Computed values

We ran r²SCAN on BaLu2Se4 [#227] and found that its hole mass (harmonic mean over directions) is 0.831 m_e.
When BiCuHfS4 [#74] is calculated with GAM, the hole mass (harmonic mean over directions) is 0.514 m_e.
We ran BLYP on KLiS [#187] (remark: doubtful) and found that its hole mass (harmonic mean over directions) is 1.239 m_e.
When Hf3N8Si3 [#166] is calculated with r2SCAN+rVV10, the hole mass (harmonic mean over directions) is 0.651 m_e.
We ran GLLB-SC on Cd2HgSSe3Zn [#25] (remark: doubtful) and found that its hole mass (harmonic mean over directions) is 0.211 m_e.
We ran MGGAC on AlSSbZn [#160] and found that its hole mass (harmonic mean over directions) is 0.296 m_e.
We ran HLE17 on Bi2Mg [#98] and found that its hole mass (harmonic mean over directions) is 0.174 m_e.
We ran LDA on Al5As2BiSe3 [#25] and found that its hole mass (harmonic mean over directions) is 0.238 m_e and its energy of mixing from Al5As3Se3 and Al5Bi3Se3 in the Pmm2 structure is 15.24 meV/atom.